* LiSc2TaO6 (space group P21/c): DFT (LDA) (remark: doubtful) hole eff. mass (directional harmonic avg.) 2.292 m_0
* GaAl2N2P (space group P2_1): N12 (remark: doubtful) hole eff. mass (directional harmonic avg.) 0.567 m_0
* CsNaIn2O2 (space group Cm): DFT-PBEsol hole eff. mass (directional harmonic avg.) 2.785 m_0, modulus of rigidity (Hill average) 11.69 GPa, E_VRH 29.62 GPa, Poisson's ratio (Voigt–Reuss–Hill average) 0.267, longitudinal sound velocity vl (polycrystalline) 2.783 km/s
* AgPN2 (space group I-42d): DFT-r2SCAN hole eff. mass (directional harmonic avg.) 1.284 m_0
* ordered AlAs0.5Sb0.5 (space group P3m1): DFT (LDA) hole eff. mass (directional harmonic avg.) 0.234 m_0, modulus of rigidity (Hill average) 33.63 GPa, E_VRH 85.90 GPa, elastic stiffness coefficient c11 113.2 GPa, elastic stiffness coefficient c12 43.74 GPa
* NaCdClBr2 (space group P2_1/m): r2SCAN+D3(BJ)-ATM (remark: doubtful) hole eff. mass (directional harmonic avg.) 1.070 m_0
* Lu3GaC2F4 (space group Cm): DFT-PBEsol (remark: doubtful) hole eff. mass (directional harmonic avg.) 0.818 m_0
* K4Cu4SeS3 (space group Imm2): DFT-PBEsol hole eff. mass (directional harmonic avg.) 0.211 m_0, modulus of rigidity (Hill average) 28.02 GPa, E_VRH 69.80 GPa, highest phonon frequency at q = 0 for the cell used in the calculation 324.8 1/cm, mixing energy relative to KCuSe and KCuS in the P63/mmc structure 4.356 meV atom⁻¹, Poisson's ratio (Voigt–Reuss–Hill average) 0.245
* BaHfIrAl (space group F-43m): DFT-r2SCAN (remark: doubtful: the gap is so narrow that the bands may be inverted) hole eff. mass (directional harmonic avg.) 0.185 m_0
* KNaS (space group P4/nmm): DFT-r2SCAN hole eff. mass (directional harmonic avg.) 2.759 m_0
* CsKAsH (space group P3m1): DFT-r2SCAN hole eff. mass (directional harmonic avg.) 1.672 m_0
* Mo2S2SeTe (space group Cm): SG4 hole eff. mass (directional harmonic avg.) 0.924 m_0
* K2Na2SeTe (space group P4mm): LAK (remark: doubtful) hole eff. mass (directional harmonic avg.) 0.903 m_0
* RbHgInBr6 (space group P312): TASK (remark: doubtful) hole eff. mass (directional harmonic avg.) 4.278 m_0
* Rb2AcYS4 (space group P2/m): rMGGAC hole eff. mass (directional harmonic avg.) 0.821 m_0
* Al2BPAs2 (space group P3m1): SCAN+rVV10 hole eff. mass (directional harmonic avg.) 0.271 m_0